Calculated properties

* Mg4Al3GaAs4O4 in P1: HSE computed smallest direct gap 2.098 eV